Calculated properties

compound, system, functional, remark, dTS(H–Cl) of the bond formed in the reaction [Å], dTS(Mo–Ge) of the bond formed in the reaction [Å], dTS(Ge–H) of the bond cleaved in the reaction [Å], lower limit on the imaginary-mode wavenumber at the TS [cm⁻¹]
"Si0.5Ge0.5(100):OH,H with OH on Si and H on Ge in each dimer, alternating sides along the row", "reaction Ge-H* + MoOCl4 → Ge-MoOCl3* + HCl, surface cell area 1.22 nm²", r2SCAN+rVV10, one random arrangement of the alloy, 1.67, 2.82, 1.77, 353